Calculated properties

Task: estimate the r²SCAN+rVV10 result for a surface Ge atom (bonded to 3 Ge, and to Zr of the adsorbate; 0.2 Å above the adsorbate-free surface's top heavy atom) beside the adsorbed product of the step Ge-H* + Zr(NMe2)4 → Ge-Zr(NMe2)3* + HNMe2 on Ge(100)-(2×1):H with H–Ge–Ge–H dimers (adsorbed at a surface density of 0.78 × 10¹⁴ per cm²) (remark: the product may have lower forms).
Answer: minimum Ge–Ge bond length 2.48 angstrom, maximum bond distance r_max(Ge–Ge) 2.54 angstrom and Ge–Zr bond length to the adsorbate 2.83 angstrom